DFT results

formula & space group & case & theory & remark & result & lab value \\
\hline
rhombohedral BiBa3NaO6 & #167 & - & PBEsol & - & total magnetic moment per atom 0.00 Bohr magnetons per atom & - \\
LiPrSiO4 & I-4 & - & r2SCAN & - & mean atomic volume 12.1 Å^3/atom & - \\
FeCoAs & F-43m & compare: mixture & RPBE & - & RPBE equilibrium volume 14.48 Å^3/atom; energy of formation E_f at the RPBE level -0.084 eV per atom; highest RPBE on-site magnetic moment 2.92 Bohr magnetons & - \\
Sr2Ge5N8 & Pmn21 & - & PBEsol & - & density ρ 5.17 g/cm³ & - \\
trigonal CaTl2Te2 & #164 & - & HSE06 & - & calculated minimum direct band gap 1.81 eV; calculated band gap with SOC 0.58 eV & - \\
orthorhombic CrB & #62 & - & r2SCAN & - & E_form -0.39 eV per atom & CrB (orthorhombic, Cmcm): formation enthalpy = -75.4 kJ/mol \\
tetragonal Hf6CsSi6Sb4Te2 & #139 & (001) facet & r²SCAN+rVV10 & - & vacuum work function 2.08 eV & - \\
tetragonal Al4NiFe3 & #123 & - & r2SCAN & - & bulk modulus B_0 132 GPa & - \\
orthorhombic Pt2Ti5B8 & #71 & - & r2SCAN & - & mean atomic volume 9.9 Å^3/atom & - \\
rhombohedral PbB2O4 & #161 & (0001) facet & r2SCAN & - & surface formation energy 0.23 J m-2 & - \\
hexagonal ordered W0.5Mo0.5Te2 & #187 & - & r²SCAN+rVV10 & - & E_form -0.20 eV per atom & - \\
KLa3TeSe2 & P4/nmm & - & a learned potential, on slabs that it relaxed and DFT didn't & - & weighted surface energy ⟨γ⟩ from the Wulff construction (slabs optimised with an ML potential, not with DFT) 0.24 J m-2; Wulff area fraction of the main facet family from slabs relaxed with a machine-learning potential but not with DFT 67 %; flatness of the equilibrium crystal shape from slabs relaxed with a machine-learning potential rather than DFT 4.28; Wulff shape elongation (MLIP-relaxed slabs, no DFT relaxation) 1; sphericity Ψ of the Wulff construction from slabs optimized with a machine-learned interatomic potential and not with DFT 0.63 & - \\
K2F & P63/mmc & - & r2SCAN & - & density ρ 1.68 g/cm³; decomposition energy (negative if stable) 139 meV atom⁻¹; E_coh 2.67 eV per atom; total DOS at the Fermi energy 0.22 per eV per atom & - \\
hexagonal PdCa2C6 & #187 & - & r2SCAN & - & crystal elongation from the Wulff construction 1; flatness of the Wulff polyhedron 3.25; proportion of the equilibrium particle surface occupied by the dominant facet type 50 %; average surface energy γ_avg of the Wulff particle 0.71 J m-2; formation energy of a 5 nm nanoparticle -0.055 eV per atom; Wadell sphericity of the Wulff polyhedron 0.74 & - \\
orthorhombic TiAg2S3 & #64 & chlorine-on-sulfur substitution & a hydrogen-like model (on r²SCAN+rVV10's band mass) & a hydrogen-like estimate & donor transition level of the dopant below the conduction-band minimum 0.01 eV; deepest defect transition level, from the nearer of the VBM and CBM 0.01 eV & - \\
orthorhombic NiCaO3 & #62 & (010) facet, non-spin-polarized & r2SCAN & may be polar & surface formation energy 1.07 J m-2 & - \\